DFT results

With HSE06, on the structure from r2SCAN+U, we obtain for Cu16 Fe1 O24 Sr7 in Cm an electronic permittivity of 4.67.
Calculations on Hf1 O4 Sn1 in P2/c with PBE0 yield an electronic permittivity of 3.99, a lowest optical vibration at Γ of 119 cm⁻¹ and a highest vibration at Γ, with the longitudinal shift of 770 cm⁻¹.
Calculations on Ag2 Nb4 O11 in Cc with HSE06 yield an electronic permittivity of 5.35, a lowest optical vibration at Γ of 31 cm⁻¹ and a highest vibration at Γ, with the longitudinal shift of 909 cm⁻¹.
With HSE06, we obtain for corundum-type Mg4Ta2O9 an electronic permittivity of 3.47, a lowest optical vibration at Γ of 77 cm⁻¹ and a highest vibration at Γ, with the longitudinal shift of 830 cm⁻¹.
With HSE06, we obtain for La2B4O9 in P-1 an electronic permittivity of 3.33, a lowest optical vibration at Γ of 100 cm⁻¹ and a highest vibration at Γ, with the longitudinal shift of 1427 cm⁻¹.
With PBE0, we obtain for Li1 O8 Se2 Y1 in I-4 an electronic permittivity of 3.14, a lowest optical vibration at Γ of -81 cm⁻¹ and a highest vibration at Γ, with the longitudinal shift of 960 cm⁻¹.
Calculations on Ca2 O4 Zr1 in Pbam with HSE06 yield an electronic permittivity of 3.61, a lowest optical vibration at Γ of 103 cm⁻¹ and a highest vibration at Γ, with the longitudinal shift of 665 cm⁻¹.
With r2SCAN, we obtain for ScAlCO in P63mc an electronic permittivity of 7.02, a lowest optical vibration at Γ of 128 cm⁻¹ and a highest vibration at Γ, with the longitudinal shift of 829 cm⁻¹.
With r2SCAN, we obtain for M-samarium orthotantalate an electronic permittivity of 4.31, a lowest optical vibration at Γ of 107 cm⁻¹ and a highest vibration at Γ, with the longitudinal shift of 826 cm⁻¹.
Calculations on CeGeO4 in I41/amd with HSE06 yield an electronic permittivity of 4.42, a lowest optical vibration at Γ of 110 cm⁻¹ and a highest vibration at Γ, with the longitudinal shift of 847 cm⁻¹.
With HSE06, we obtain for La2CrO6 in C2/c an electronic permittivity of 4.11, a lowest optical vibration at Γ of 76 cm⁻¹ and a highest vibration at Γ, with the longitudinal shift of 1026 cm⁻¹.
With HSE06, we obtain for lead diphosphate in P-1 an electronic permittivity of 3.36, a lowest optical vibration at Γ of 23 cm⁻¹ and a highest vibration at Γ, with the longitudinal shift of 1203 cm⁻¹.
With HSE06, on the structure from r2SCAN, we obtain for K2 O8 V3 in P4bm an electronic permittivity of 3.17.
With r2SCAN+U, we obtain for wolframite-type magnesium wolframate an electronic permittivity of 4.06, a lowest optical vibration at Γ of 101 cm⁻¹ and a highest vibration at Γ, with the longitudinal shift of 924 cm⁻¹.
Calculations on Mg1 O3 Pb1 in R-3 with r2SCAN yield an electronic permittivity of 4.79, a lowest optical vibration at Γ of 106 cm⁻¹ and a highest vibration at Γ, with the longitudinal shift of 600 cm⁻¹.
With r2SCAN, we obtain for Ba1 Ca1 O4 in P4/mmm an electronic permittivity of 3.31, a lowest optical vibration at Γ of -251 cm⁻¹ and a highest vibration at Γ, with the longitudinal shift of 943 cm⁻¹.
Calculations on monoclinic silver orthovanadate with HSE06 yield an electronic permittivity of 4.41, a lowest optical vibration at Γ of 35 cm⁻¹ and a highest vibration at Γ, with the longitudinal shift of 883 cm⁻¹.
With r2SCAN, we obtain for gallium orthotantalate in Pnc2 an electronic permittivity of 4.72, a lowest optical vibration at Γ of 115 cm⁻¹ and a highest vibration at Γ, with the longitudinal shift of 866 cm⁻¹.
Calculations on α-mercury(I) molybdate in C2/c with r2SCAN yield an electronic permittivity of 6.17.
Calculations on Mo2 O11 Ta2 in R-3m with r2SCAN yield an electronic permittivity of 4.15.
With r2SCAN, we obtain for alpha-SrSiO3 in C2/c an electronic permittivity of 2.64, a lowest optical vibration at Γ of 89 cm⁻¹ and a highest vibration at Γ, with the longitudinal shift of 1148 cm⁻¹.
With r2SCAN, we obtain for Ba1 Hg1 O2 in R-3m an electronic permittivity of 3.43, a lowest optical vibration at Γ of 77 cm⁻¹ and a highest vibration at Γ, with the longitudinal shift of 706 cm⁻¹.
Calculations on Hf1 O8 Sr6 in Fm-3m with r2SCAN0 yield an electronic permittivity of 3.09, a lowest optical vibration at Γ of 73 cm⁻¹ and a highest vibration at Γ, with the longitudinal shift of 604 cm⁻¹.
Calculations on BaSrO2 in R-3m with r2SCAN yield an electronic permittivity of 3.74, a lowest optical vibration at Γ of 77 cm⁻¹ and a highest vibration at Γ, with the longitudinal shift of 439 cm⁻¹.